With DFT-r2SCAN, we obtain for (001) cleavage of orthorhombic Ni2Si (space group Pnma, orthorhombic) (Co2Si-type structure, axes b < a < c, cut between atomic planes 0.63 Å apart, with Ni outermost on both sides) (remark: not checked against measurements) a relaxed cleavage energy (sum over both faces, 1×1 cell) of 4.45 J m-2, an unrelaxed cleavage energy (total for both faces) of 4.72 J m-2, a critical cleavage stress σ_c for rigid separation of 31.1 GPa, an opening displacement at peak traction of 0.5 Å and a rigid separation energy per cut bond of 0.38 eV.